Simulation summary

Task: estimate the r2SCAN result for La6SbSn (P4/mmm).
Answer: DOS(EF) (with SOC) 1.28 per eV per atom

Q: What does r2SCAN give for Ba2CuGa4Pt3 (P-4m2)?
A: The DOS(EF) (with SOC) is 0.52 per eV per atom.

Q: What does r2SCAN give for AuFePt4 (P4/mmm)?
A: The DOS(EF) (with SOC) is 0.66 per eV per atom.

Task: estimate the r2SCAN result for LaMg2Zn2Sn2 (R-3m).
Answer: DOS(EF) (with SOC) 0.26 per eV per atom

Task: estimate the r2SCAN result for BaSn2Sr (Cmcm).
Answer: DOS(EF) (with SOC) 0.34 per eV per atom

Task: estimate the r2SCAN result for AlSb2Zr (Amm2).
Answer: DOS(EF) (with SOC) 0.28 per eV per atom

Task: estimate the r2SCAN result for Nb6IrPt (Pm-3).
Answer: DOS(EF) (with SOC) 0.83 per eV per atom and cohesive energy with SOC 6.69 eV per atom

Task: estimate the r2SCAN result for ZrWAl (R-3m).
Answer: DOS(EF) (with SOC) 0.56 per eV per atom and cohesive energy with SOC 5.90 eV per atom

Task: estimate the r2SCAN result for MoPdPt (Pmmn).
Answer: DOS(EF) (with SOC) 0.66 per eV per atom

Q: What does r2SCAN give for Ag2IrMg2 (I4/mmm)?
A: The DOS(EF) (with SOC) is 0.28 per eV per atom.

Q: What does r2SCAN give for MnRhSn (P63/mmc)?
A: The DOS(EF) (with SOC) is 0.37 per eV per atom.

Task: estimate the r2SCAN result for B10PtY2 (Pbam).
Answer: DOS(EF) (with SOC) 0.13 per eV per atom and cohesive energy with SOC 6.36 eV per atom

Task: estimate the r2SCAN result for CaSn5Sr2 (Cmcm).
Answer: DOS(EF) (with SOC) 0.38 per eV per atom

Task: estimate the r2SCAN result for IrSbY2 (Amm2).
Answer: DOS(EF) (with SOC) 0.38 per eV per atom

Q: What does r2SCAN give for Mg7Sn (I4/mmm)?
A: The DOS(EF) (with SOC) is 0.37 per eV per atom.

Task: estimate the r2SCAN result for Ag4Ca5Pt (P4/mmm).
Answer: DOS(EF) (with SOC) 0.65 per eV per atom

Task: estimate the r2SCAN result for HfIr2LaTi (I-4m2).
Answer: DOS(EF) (with SOC) 1.02 per eV per atom and cohesive energy with SOC 6.33 eV per atom

Q: What does r2SCAN give for HfPdAuZn (F-43m)?
A: The DOS(EF) (with SOC) is 0.49 per eV per atom.

Task: estimate the r²SCAN+rVV10 result for CrK3Np3S8 (R-3m).
Answer: DOS(EF) (with SOC) 0.17 per eV per atom

Task: estimate the r2SCAN result for HfNi2P2 (P-3m1).
Answer: DOS(EF) (with SOC) 0.51 per eV per atom and cohesive energy with SOC 5.32 eV per atom

Q: What does r2SCAN give for As2PPt4Sr2 (I-4m2)?
A: The DOS(EF) (with SOC) is 0.58 per eV per atom.

Q: What does r2SCAN give for InRhSn (F-43m)?
A: The DOS(EF) (with SOC) is 0.48 per eV per atom.

Q: What does r2SCAN give for F8Hg2Na3 (C2/m)?
A: The DOS(EF) (with SOC) is 0.43 per eV per atom.

Task: estimate the r2SCAN result for Ag2F9HgRb3 (P-3m1).
Answer: DOS(EF) (with SOC) 0.11 per eV per atom